Q: What does PET-OMat-S (machine-learned potential) give for a N dopant on a C site (N_{C}) (site 4 of 5) in 15R-SiC (on 1 of 20 sublattice sites)?
A: The substitution energy E_sub is -1.1 eV.

Q: What does DFT (PBEsol) give for Pa4S7O (P-43m)?
A: The D_calc is 7.762 g/cm3, the mean NN distance is 2.679 Å, the unit-cell edge length a is 6.292 Å, the average distance between O and its 4 nearest neighbours is 2.584 Å and the average distance between S and its 4 nearest neighbours is 2.748 Å.

Q: What does DFT (PBEsol) give for Hf3ZrO8 (P-42m)?
A: The formation energy from the elements is -3.5 eV/atom.

Task: estimate the PET-OMat-S (machine-learned potential) result for a neutral Pt monovacancy (V_{Pt}) (site 2 of 3) in PdPtGe (P1) (supercell size: 27 atoms, reference: pure elements).
Answer: formation energy E_f 0.9 eV

Task: estimate the DFT (r2SCAN) result for a Ga dopant on a Ge site (Ga_{Ge}) (site 5 of 5) in Ge5SiN8 (Pm) (on 1 of 10 sublattice sites).
Answer: calculated largest eigenvalue gap in the neighborhood of the Fermi level 2.725 eV and calculated gap between the highest occupied and lowest unoccupied levels 0.000 eV

Task: estimate the rSCAN result for an In dopant on an Al site (In_{Al}) in GaAlPAs (R3m) (on 1 of 7 sublattice sites) (remark: doubtful: it includes the strain energy of another functional's geometry).
Answer: substitution energy E_sub 0.8 eV

Q: What does DFT (r2SCAN) give for a (110)-oriented surface of NaCl (8.0-Å-thick slab) (remark: doubtful: it includes the strain energy of another functional's geometry)?
A: The specific surface energy is 0.4 J/m2.
In experiments on NaCl (Fm-3m), the surface energy is 0.3 J/m² (experimental).

Task: estimate the AM05 result for a neutral H interstitial in Zr2TaC2N (I4/mmm) (30-atom cell, from the pure elements) (remark: doubtful: it includes the strain energy of another functional's geometry).
Answer: formation energy E_f 1.1 eV